Simulation summary

bare AlN(10-10), ordered monolayer of the phosphonic acid C6H6F9O3P (R-PO(OH)2 → RPO3H* + H*, R = 1H,1H,2H,2H-perfluorohexyl, H* on a surface anion), 2.16 molecules per nm², 1 per cell
functional: BEEF-vdW on rev-vdW-DF2 geometries
remark: this kind of calculation missed its lab check; such changes were mostly too negative; protons moved, so the layer isn't quite the equation's product
vacuum level shift ΔE_vac on coating, excluding band bending: 1.41 eV

4H-silicon carbide, magnesium atom occupying a silicon lattice site, 4H polytype, charge +1, C3v symmetry, local vibrational mode: the 2nd highest of 3, mostly of atoms other than the defect's Mg, degenerate, in a phonon gap
functional: PBEsol at r²SCAN's lattice
remark: its lab check passed, but had no case like this
wave number within the harmonic approximation: 638 1/cm

a-InGaZnO (In:Ga:Zn = 2:3:1), Zn atom (bonded to 4 O at 1.85 to 2.13 Å), pristine, quenched model 8
functional: r²SCAN
remark: such values missed their lab check; a learned potential made the glass
⁶⁷Zn quadrupolar coupling constant C_Q: -33.5 MHz
EFG tensor asymmetry: 0.36

regular Si-O bond near the interface of SiO2 on relaxed Si0.25Ge0.75(001), 2.1 Å into the amorphous SiO2 from interface 1, total charge 0, reaction: among the atoms of Si-O + H2, a step that breaks Si-O and H-H and forms Si-H and O-H
functional: r²SCAN
remark: one path at one site in one model; a more direct path may be much lower; not checked against measurements
transition-state energy relative to the isolated neutral site and gas-phase H2: 3.07 eV

reaction Co(iPr-amd)2(g) + 2 SiH4(g) → CoSi2(s) + 2 CH3CH(CH3)NCCH2(g) + 2 CH3CN(g) + C2H4(g) + 7 H2(g), iPr-amd: N,N'-diisopropylacetamidinate
functional: ωB97M(2) with measured sublimation enthalpies and rev-vdW-DF2's formation energy of the solid
remark: the same calculation in ωB97M-V missed its lab check
reaction enthalpy at 298 K: 4.40 eV

cleavage of AlH(CH3)2* into Al(CH3)2* + H* on an Al3Ta(110) slab terminated by Al and pre-covered by 8.6 CH3 per nm², A = 1.4 nm²
functional: RPBE//rev-vdW-DF2
remark: an adsorbed state may be short-lived; the layer has a lower arrangement that the search missed; the layer rearranges into a higher form than its reference, and a lower one may exist
energy barrier for the surface reaction from the adsorbed initial state: 2.48 eV

reaction cyclo[CCCHCHCHCH]* → CHCHCHCCCH* on Si-terminated hexagonal MoSi2(10-11)
functional: harmonic transition-state theory on RPBE//rev-vdW-DF2
log10 kb(300 °C) in s⁻¹, backward reaction: 3.6

a-Ga2O3, O atom (bonded to 3 Ga; 2.45 Å from the defect) (the higher in coupling of 2 such) at an O vacancy holding one H (charge -1; as H on metal; the missing O was bonded to 3 Ga; nearest metals Ga at 1.7 Å, Ga at 1.9 Å, Ga at 2.1 Å, Ga at 3.1 Å and Ga at 3.3 Å)
functional: LAK on r²SCAN geometries
remark: such values missed their lab check; a learned potential made the glass; metals trap two of the electrons; includes a lasting rearrangement of the glass
¹⁷O quadrupolar coupling constant C_Q: 5.17 MHz